| Compound | Symmetry | System | Theory | Remark | Surface energy [J/m²] |
|---|---|---|---|---|---|
| LaPtSi2 | No. 63 | (110) facet | r2SCAN | - | 1.33 |
| dicalcium ruthenate | No. 14 | (010) facet | r2SCAN | - | 1.13 |
| Rb2Te5 | No. 12 | (110) facet | r2SCAN+rVV10 | - | 0.23 |
| ErPbH | No. 129 | (111) facet | r2SCAN+rVV10 | - | 1.08 |
| calcium tetraboride | No. 127 | (101) facet | r2SCAN | - | 2.13 |
| BaSrNBr | No. 166 | (01-18) facet | r2SCAN+rVV10 | - | 0.44 |
| Th3B2N3 | No. 65 | (010) facet | r2SCAN+rVV10 | - | 1.38 |
| K2MgH4 | I4/mmm | (001) surface | r2SCAN | - | 0.14 |
| C11H15BF2 | P-1 | (11-1) surface | r2SCAN+rVV10 | - | 0.16 |
| Cr3Si-type Nb3Pt | - | (210) facet | r2SCAN | - | 2.60 |
| Sb6O13 | No. 44 | (101) facet | r2SCAN+rVV10 | may be polar | 0.79 |
| NiRh6Ga5 | No. 71 | (100) facet | r2SCAN | - | 1.69 |
| CaTcO3 | No. 62 | (100) facet | r2SCAN | - | 1.61 |
| ThAlSi2 | P-3m1 | (10-11) surface | r2SCAN | - | 0.91 |
| Mg2Ni7 | C2/m | (40-1) surface | r2SCAN | - | 1.93 |
| C40 TaSi2 | P6422 | (10-13) surface | r2SCAN | - | 2.32 |